Simulation summary

Calculations on tetragonal Ca3 Cu2 Mg1 in P4/mmm with DFT-LDA yield an E_f of -0.05 eV per atom.
Calculations on monoclinic As3 Cu1 Ge2 in Cc with HSE06 hybrid DFT yield an E_f of -0.08 eV per atom.
Calculations on rhombohedral Al1 Ga5 N6 in R3 with PET-OMAD-S (machine-learned potential) yield an E_f of -0.76 eV per atom.
Calculations on tetragonal Ag1 Ca1 Na1 S4 Sn1 in I4̄ with DFT (PBEsol) yield an E_f of -0.89 eV per atom.
With r2SCAN meta-GGA, we obtain for orthorhombic C1 Hf1 Si1 V1 in Pmn2₁ (remark: doubtful: it includes the strain energy of another functional's geometry) an E_f of -0.44 eV per atom.
Calculations on CuGaS2 in Cc with DFT-LDA yield an E_f of -0.70 eV per atom.
Calculations on rhombohedral Cl6 Cs1 La1 Na2 in R3 with DFT (PBEsol) yield an E_f of -2.12 eV per atom.
Calculations on rhombohedral Ag2 Cd1 Cl6 Ge1 in R3 with WC yield an E_f of -0.90 eV per atom.
With HSE06 hybrid DFT, we obtain for MgHfNiZn in F-43m an E_f of -0.22 eV per atom.
With DFT (PBEsol), we obtain for CaZnOS in P63mc an E_f of -1.93 eV per atom.
With optB88-vdW, we obtain for monoclinic S1 Se1 Sn1 Zn1 in P2/m an E_f of -0.51 eV per atom.
Calculations on tetragonal Al3 Ga1 In4 Sb8 in I4̄m2 with HSE06 hybrid DFT (remark: doubtful: it includes the strain energy of another functional's geometry) yield an E_f of -0.24 eV per atom.
Calculations on orthorhombic As2 Cs1 Li4 Rb1 in Pmm2 with rSCAN yield an E_f of -0.68 eV per atom.
With mBEEF, we obtain for Hf2ZrWN4 in P3m1 an E_f of -1.27 eV per atom.
With rMS-RPBEl, we obtain for La4Ga2Al4SnGe in Imm2 (remark: doubtful: it includes the strain energy of another functional's geometry) an E_f of -0.66 eV per atom.
Calculations on hexagonal Ba2 Cu1 Pd1 Sb2 in P6̄m2 with HSE06 hybrid DFT yield an E_f of -0.98 eV per atom.
With DFT-LDA, we obtain for MgLaAgSiGe in C2221 an E_f of -0.55 eV per atom.
With HSE06 hybrid DFT, we obtain for Ti3C2 in R-3m (remark: doubtful: it includes the strain energy of another functional's geometry) an E_f of -0.90 eV per atom.
Calculations on orthorhombic N4 Nb1 Ta3 in Pmm2 with r2SCAN meta-GGA yield an E_f of -1.34 eV per atom.
Calculations on triclinic Br1 Cl2 P1 in P1 with DFT-LDA yield an E_f of -0.77 eV per atom.
Calculations on rhombohedral Ag1 Ba1 Pd1 Zn1 in R3m with MACE-MPA-0 (machine-learned potential) yield an E_f of -0.40 eV per atom.
Calculations on trigonal Br6 Cd1 In1 Rb1 in P312 with DFT-LDA (remark: doubtful: it includes the strain energy of another functional's geometry) yield an E_f of -1.30 eV per atom.
Calculations on VNi2Al in Fm-3m with RPA@PBEsol (remark: doubtful: it includes the strain energy of another functional's geometry) yield an E_f of -0.38 eV per atom.
Calculations on cubic In1 Ni2 Ta1 in Fm3̄m with r2SCAN meta-GGA yield an E_f of -0.19 eV per atom.
With r²SCAN+rVV10, we obtain for PbHgZn2S4 in R3m an E_f of -0.63 eV per atom.
Calculations on LaPtTe in P-6m2 with rev-vdW-DF2 yield an E_f of -1.03 eV per atom.
Calculations on Zr2CN in P4mm with vdW-DF2 yield an E_f of -1.39 eV per atom.
Calculations on EuAgBi in P63mc with mBEEF yield an E_f of -0.71 eV per atom.
Calculations on cubic In1 La1 Sn1 Sr1 in F4̄3m with BEEF-vdW yield an E_f of -0.53 eV per atom.
With LAK, we obtain for AlSb3S2Se4 in Cm (remark: doubtful: it includes the strain energy of another functional's geometry) an E_f of -0.35 eV per atom.
Calculations on Sr2HfTe4 in Pbam with r²SCAN+D3(BJ) (remark: doubtful: it includes the strain energy of another functional's geometry) yield an E_f of -1.51 eV per atom.
With SCAN+rVV10, we obtain for rhombohedral Au2 Br6 Ge1 Sn1 in R3̄ (remark: doubtful: it includes the strain energy of another functional's geometry) an E_f of -0.47 eV per atom.